formula; space group; system; lab value; functional; remark; γ_surf [J m⁻²]
yttrium zirconium germanide YZrGe; I4/mmm, no. 139; (001) face, slab thickness = 7.9 Å; -; r2SCAN+SOC; -; 0.89
alpha-uranium(VI) oxide(101̄0); P3̄m1, no. 164; slab thickness = 16.3 Å; -; MACE-MPA-0+D3(BJ) (machine-learned potential); -; 0.72
Au3Ag3Ga; P63/m; (10-11) surface, 7.6 Å film; -; DFT-LDA; doubtful: it includes the strain energy of another functional's geometry; 1.38
intermetallic Ca₂Pd₂Bi(100); C2/c, no. 15; slab thickness = 14.6 Å; -; GGA-PBEsol; -; 0.86
intermetallic Ti₂AgCu₃(112̄0); P3m1, no. 156; slab thickness = 5.4 Å; -; GGA-PBEsol; -; 1.63
zirconium niobium nitride Zr₃NbN₄; R3̄m, no. 166; (112̄0) face, slab thickness = 6.4 Å; -; r²SCAN; -; 2.69
intermetallic LaTa₂Fe₃(110); P4/mmm, no. 123; slab thickness = 10.7 Å; -; PET-OMat-S (machine-learned potential); -; 1.56
intermetallic Ta₂VMo₃(101); P4/mmm, no. 123; slab thickness = 6.0 Å; -; PET-MAD-S 1.6 (machine-learned potential); -; 3.24
calcium platinum hydride CaPtH₄; Immm, no. 71; (100) face, slab thickness = 7.7 Å; -; r²SCAN; -; 0.57
Hf2TaMoSi2; Pmn21; (100) surface, 3.5 Å film; -; PET-OMAD-S (machine-learned potential); -; 2.58
RbSnCl₃ (rubidium tin trichloride); Amm2, no. 38; (010) face, slab thickness = 7.6 Å; -; HSE; doubtful: it includes the strain energy of another functional's geometry; -0.04
indium tin bromide InSnBr₃; R3c, no. 161; (112̄0) face, slab thickness = 8.0 Å; -; PET-OMAD-S (machine-learned potential); -; 0.10
Ag2CuIn4; C2/m; (001) surface, 5.4 Å film; -; HSE12s; doubtful: it includes the strain energy of another functional's geometry; 0.62
SiC; Amm2; (010) surface, 9.4 Å film; SiC (phase not stated): mean surface energy 2.8 J/m² (ceramic); non-SCC DFTB (tight binding); -; 2.07
intermetallic Sc₃Rh₂In₃(101̄0); P6̄2m, no. 189; slab thickness = 19.2 Å; -; HISS; doubtful: it includes the strain energy of another functional's geometry; 1.53
intermetallic Pd₈ZnIn₂(110); C2/m, no. 12; slab thickness = 11.7 Å; -; HSE; doubtful: it includes the strain energy of another functional's geometry; 1.42
intermetallic Fe₃Sn(101̄0); P6₃/mmc, no. 194; slab thickness = 13.9 Å; -; GGA-PBEsol; -; 1.36
intermetallic NbPd₂Al₃(101); P4/mmm, no. 123; slab thickness = 14.1 Å; -; PET-OMat-S (machine-learned potential); -; 1.64
rutile magnesium fluoride(100); -; slab thickness = 13.9 Å; -; r2SCAN+D4; -; 0.97
TiNi4Al5; P4/mmm; (110) surface, 8.1 Å film; -; DFT-LDA; doubtful: it includes the strain energy of another functional's geometry; 1.99
Sr2YTaO6; P21/c; (010) surface, 8.8 Å film; -; HISS+SOC; doubtful: it includes the strain energy of another functional's geometry; 1.29
lanthanum nickel ruthenium oxide La₂NiRuO₆; P2₁/c, no. 14; (010) face, slab thickness = 8.5 Å; -; HSE; -; 1.27
monoclinic zirconium dioxide(110); P2₁/c, no. 14; slab thickness = 3.6 Å; ZrO2 (monoclinic, P21/c): mean surface energy 1.9 J/m² (surface enthalpy, derived from experimental data); GGA-PBEsol; -; 1.10
NiV2Se4; C2/m; (010) surface, 6.7 Å film; -; SG4; doubtful: it includes the strain energy of another functional's geometry; 0.72
intermetallic LaPtGa₂Al(100); Imm2, no. 44; slab thickness = 4.3 Å; -; r2SCAN+SOC; doubtful: it includes the strain energy of another functional's geometry; 1.35
barium magnesium germanide BaMg₂Ge₂; I4/mmm, no. 139; (100) face, slab thickness = 4.6 Å; -; PET-OMat-S (machine-learned potential); -; 0.67
magnesium copper selenide MgCu₂Se₂; R3̄m, no. 166; (112̄0) face, slab thickness = 3.9 Å; -; r2SCAN+D3(BJ)-ATM; -; 0.53
tantalum iron boride TaFeB₄; P6/mmm, no. 191; (112̄0) face, slab thickness = 4.6 Å; -; HSE; doubtful: it includes the strain energy of another functional's geometry; 2.36
GaO; Immm; (010) surface, 6.0 Å film; -; HISS; doubtful: it includes the strain energy of another functional's geometry; 0.59
intermetallic Sr₂Ca₄La(112̄0); P3m1, no. 156; slab thickness = 3.9 Å; -; WC; doubtful: it includes the strain energy of another functional's geometry; 0.77
Cs₂CaCl₂I₂(100); I4/mmm, no. 139; slab thickness = 8.1 Å; -; HSE; -; 0.18
Nb2Rh3Zn; P4/mmm; (110) surface, 6.1 Å film; -; GGA-PBEsol; -; 2.40